{"formula": "Li2H8AsPC2O6", "sg": "P21", "xc": "GGA-PBEsol", "remark": "doubtful: it includes the strain energy of another functional's geometry", "energy relative to the composition-weighted average of LiH₄PCO₃ and LiH₄AsCO₃ in their P21/c forms [meV/atom]": 0.706}
{"formula": "Ba₃In₃Ga₂", "sg": "P6₃/mmc", "xc": "r2SCAN+SOC", "density of states N(E) averaged over approximately E_F ± 0.4 eV [states/eV per atom]": 0.475}
{"formula": "Al₄NP₃", "sg": "Amm2", "case": "neutral P vacancy defect (site 1 of 2), 32 atoms per supercell, pure elements as reference", "xc": "r²SCAN", "formation energy E_f [eV]": 3.2}
{"formula": "CsZnI3", "sg": "C2/m", "case": "(001) surface, 12.3 Å film", "xc": "r²SCAN", "electron affinity χ [eV]": 2.0}
{"formula": "BaCa₂Sn (0 0 1)", "sg": "Cmcm", "case": "film 9.0 angstroms in thickness", "xc": "HSE", "work function [eV]": 2.4}
{"formula": "TaRuCo", "sg": "P6₃/mmc", "xc": "r²SCAN", "density of states N(E) averaged over approximately E_F ± 0.4 eV [states/eV per atom]": 0.601}
{"formula": "CdO", "sg": "P63/m", "case": "(10-10) surface, 4.9 Å film", "xc": "r²SCAN", "electron affinity χ [eV]": 4.4}
{"formula": "Sc₃AsS₂", "sg": "P-3m1", "xc": "PET-MAD-S 1.6 (machine-learned potential)", "stiffness matrix element C44 [GPa]": 76.00, "Poisson's ratio (Voigt–Reuss–Hill average)": 0.237, "longitudinal wave velocity of the polycrystalline aggregate [km s⁻¹]": 6.412, "speed of sound (shear waves, polycrystal) [km s⁻¹]": 3.764, "Debye temperature from elastic constants [K]": 468.7}
{"formula": "RbCo₃O₆", "case": "thin (010)-oriented layer, roughly 13 angstroms thick, using the ordered phase's crystallographic axes, outermost cobalt atoms replaced by rhodium", "xc": "GGA-PBEsol", "largest local spin magnetic moment μ_spin [μB]": 0.482}
{"formula": "PbHgZnS₃", "sg": "C2", "xc": "PET-OMAD-S+D3(BJ) (machine-learned potential)", "Hill shear modulus [GPa]": 21.76, "Hill-averaged Young's modulus [GPa]": 57.07, "highest Gamma-point phonon wavenumber of the calculated cell [cm⁻¹]": 310.1, "Poisson's ratio (Voigt–Reuss–Hill average)": 0.311, "longitudinal wave velocity of the polycrystalline aggregate [km s⁻¹]": 3.257, "speed of sound (shear waves, polycrystal) [km s⁻¹]": 1.704}
{"formula": "KCa₂O₆I", "sg": "R3", "case": "neutral Ca vacancy defect (site 1 of 2), 40 atoms per supercell, pure elements as reference", "xc": "r²SCAN", "formation energy E_f [eV]": 9.8}
{"formula": "V₂Mo (1 1 0)", "sg": "I4/mmm", "case": "film 6.4 angstroms in thickness", "xc": "HSE", "density of states N(E) averaged over approximately E_F ± 0.2 eV [states/eV per atom]": 0.817}
{"formula": "tetragonal Pt₂Si", "case": "Mn incorporated on the Pt sublattice, on 1 of 16 sublattice sites", "xc": "HSEsol", "density of states N(E) averaged over approximately E_F ± 0.4 eV [states/eV per atom]": 0.139}
{"formula": "Ba₂RhPdGa (1 0 1)", "sg": "P4/nmm", "case": "film 8.5 angstroms in thickness", "xc": "HSE", "work function [eV]": 2.7}
{"formula": "Ti2NbZn3", "sg": "P4/mmm", "case": "Zr substituting for Ti, 1 in 8", "xc": "GGA-PBEsol", "density of states N(E) averaged over approximately E_F ± 0.4 eV [states/eV per atom]": 0.835}
{"formula": "Pt5NiGe4", "sg": "Amm2", "case": "(010) surface, 6.9 Å film", "xc": "MACE-MPA-0 (machine-learned potential)", "surface energy γ [J/m2]": 1.0}
{"formula": "TiZrS₄", "sg": "C2/c", "xc": "HSE06+D3", "D_calc [g cm⁻³]": 3.487, "mean nearest-neighbor separation [Å]": 2.441, "unit-cell parameter a [Å]": 11.80, "b-axis lattice constant [Å]": 7.068, "unit-cell edge length c [Å]": 6.102, "∠(a, c) of the conventional cell [degrees]": 90.04}
{"formula": "Au₇AgSn₂Sb₂", "sg": "C2/m", "case": "neutral Sb vacancy defect, 24 atoms per supercell, pure elements as reference", "xc": "r²SCAN", "remark": "doubtful: it includes the strain energy of another functional's geometry", "formation energy E_f [eV]": 0.5}
{"formula": "IrNiO₄", "sg": "I4₁md", "case": "N incorporated on the O sublattice (next to 2 Ir and 1 Ni), on 1 of 16 sublattice sites", "xc": "r²SCAN", "unit-cell parameter a [Å]": 6.239, "unit-cell edge length c [Å]": 6.074, "average nearest-neighbor distance at the 3-coordinate dopant site [Å]": 1.894, "relative change in volume per atom [%]": -0.487}
{"formula": "LaNi2Ga", "sg": "R-3m", "case": "(10-10) surface, 12.0 Å film", "xc": "GGA-PBEsol", "density of states N(E) averaged over approximately E_F ± 0.2 eV [states/eV per atom]": 0.717}
{"formula": "A15 Nb₃Ir", "case": "Ni incorporated on the Ir sublattice, on 1 of 8 sublattice sites", "xc": "PET-OMat-S (machine-learned potential)", "ΔE_sub [eV]": 1.5}
{"formula": "Au₄InBi", "sg": "Cmcm", "case": "Pb incorporated on the In sublattice, doped with 12.5% lead", "xc": "r²SCAN", "remark": "doubtful", "density of states N(E) averaged over approximately E_F ± 0.4 eV [states/eV per atom]": 0.329}
{"formula": "LaPdGe₂Si (1 0 0)", "sg": "I4mm", "case": "film 11.1 angstroms in thickness", "xc": "PET-OMAD-S (machine-learned potential)", "surface energy γ [J/m2]": 0.8}
{"formula": "Li₃NbO₄", "sg": "Pmn2₁", "xc": "r²SCAN", "remark": "doubtful", "hole effective mass (harmonic mean over directions) [m_0]": 3.663}